Simulation summary

Compound  Symmetry  Method  B0 [GPa]
ZrPt₅Co₂  I4/mmm  DFT-PBEsol  245
ZrPt₆Ag  P4/mmm  EAM (force field)  188
Mn3Ga4  Immm  MACE-MPA-0 (machine-learned potential)  83
ordered Hg₀.₇₅Zn₀.₂₅S  Amm2  DFT-PBEsol  63
Ag₈Sn  I4/mmm  PET-OMat-S (machine-learned potential)  82
CsHBr₂  I4/mcm  DFT-HSE06  9
PbSn₄S₅  R3̄m  PET-MAD-S 1.6 (machine-learned potential)  55
Ta₄TiFe  C2/m  SevenNet-0 (machine-learned potential)  198
CaZnAsH  R3̄m  MACE-MPA-0 (machine-learned potential)  52
FeCo₂Ga  P4/mmm  DFT (LDA)  228
NaCdI₃  R3̄  DFT-r2SCAN  19
lithium hexafluoroplumbate(IV) (Li₂PbF₆)  P3̄1m  DFT-PBEsol  59